First-principles data

CuGeO3 (No. 55) / r2SCAN+U / per-atom electron population of the occupied Cu(3d) states: 9.2 / occupied Cu 3d band center relative to the valence band maximum: -3.23 eV / per-atom electron population of the occupied Ge(4s) states: 0.5 / occupied Ge 4s band center relative to the valence band maximum: -7.93 eV / per-atom electron population of the occupied Ge(4p) states: 1.0 / occupied Ge 4p band center relative to the valence band maximum: -4.81 eV